Computed values

AlMnPtTi [F-43m], (110) surface, 6.3 Å slab
functional: DFT (PBEsol)
surface energy: 2.2 J/m2

IrO4Sc [P2_1/c], (001) surface, 3.5 Å slab
functional: HISS
remark: doubtful: it includes the strain energy of another functional's geometry
surface energy: 0.9 J/m2

Co2Ni [I4_1/amd], (001) surface, 10.3 Å slab
functional: PET-OMat-S (machine-learned potential)
surface energy: 2.5 J/m2

ThCr2Si2-type Co2Si2Sr, (100) surface, 5.8 Å slab
functional: MACE-MPA-0 (machine-learned potential)
surface energy: 1.5 J/m2

Au2Zn4Zr3 [C2/m], (001) surface, 21.0 Å slab
functional: hybrid DFT (HSE06)
remark: doubtful: it includes the strain energy of another functional's geometry
surface energy: 1.4 J/m2

Al4Ir3 [R-3m], (0001) surface, 13.5 Å slab
functional: hybrid DFT (HSE06)
remark: doubtful: it includes the strain energy of another functional's geometry
surface energy: 1.7 J/m2

GeO3Zn [Pnma], (100) surface, 7.6 Å slab
functional: hybrid DFT (HSE06)
surface energy: 1.0 J/m2

BiO4Y [P2/c], (001) surface, 8.2 Å slab
functional: DFT (PBEsol)
surface energy: 1.1 J/m2

ordered Mg0.4Cd0.6S [R-3m], (11-20) surface, 3.8 Å slab
functional: HISS
remark: doubtful: it includes the strain energy of another functional's geometry
surface energy: 0.6 J/m2

AuIn2Sn2Sb [R-3m], (11-20) surface, 10.8 Å film
functional: DFT (PBEsol)
surface energy: 0.4 J/m2

Fe8Ir [I4/mmm], (110) surface, 12.1 Å slab
functional: PET-OMat-S (machine-learned potential)
surface energy: 2.6 J/m2

LaAlO3 [C2/c], (001) surface, 11.3 Å film
functional: hybrid DFT (HSE06)
remark: doubtful: it includes the strain energy of another functional's geometry
surface energy: 0.7 J/m2

AlBNb4 [P4/mcc], (101) surface, 7.7 Å slab
functional: hybrid DFT (HSE06)
remark: doubtful: it includes the strain energy of another functional's geometry
surface energy: 2.8 J/m2

GePt2Sr [P6_3/mmc], (10-10) surface, 3.8 Å slab
functional: r²SCAN+SOC
remark: doubtful: it includes the strain energy of another functional's geometry
surface energy: 1.5 J/m2

InRu3Sc2 [Cmmm], (100) surface, 6.6 Å slab
functional: DFT (r2SCAN)
surface energy: 2.0 J/m2

Ag2BaPd [R-3m], (11-20) surface, 9.3 Å slab
functional: hybrid DFT (HSE06)
remark: doubtful: it includes the strain energy of another functional's geometry
surface energy: 0.7 J/m2

AlHSiSr [P3m1], (11-20) surface, 8.4 Å slab
functional: MACE-MPA-0 (machine-learned potential)
surface energy: 0.9 J/m2

CuLaMgP2 [P3m1], (11-20) surface, 4.1 Å slab
functional: MACE-MPA-0 (machine-learned potential)
surface energy: 0.8 J/m2

AuCuMgY [F-43m], (110) surface, 9.5 Å slab
functional: hybrid DFT (HSE06)
remark: doubtful: it includes the strain energy of another functional's geometry
surface energy: 1.0 J/m2

AuCaGaIn [Cmc2_1], (110) surface, 8.3 Å slab
functional: DFT-LDA
remark: doubtful: it includes the strain energy of another functional's geometry
surface energy: 1.2 J/m2

bcc V, (111) surface, 12.0 Å slab
functional: PET-OMAD-S (machine-learned potential)
surface energy: 2.8 J/m2
experiment: V (bcc, Im-3m): mean surface energy = 2.5 J/m²

ordered PbS0.5Te0.5 [R3m], (11-20) surface, 8.5 Å slab
functional: r²SCAN+rVV10+SOC
remark: doubtful: it includes the strain energy of another functional's geometry
surface energy: 0.4 J/m2

I3RbZn [C2/m], (001) surface, 17.5 Å slab
functional: hybrid DFT (HSE06)
surface energy: 0.0 J/m2

AsIrTe [P2_13], (001) surface, 6.2 Å slab
functional: DFT (PBEsol)
surface energy: 1.1 J/m2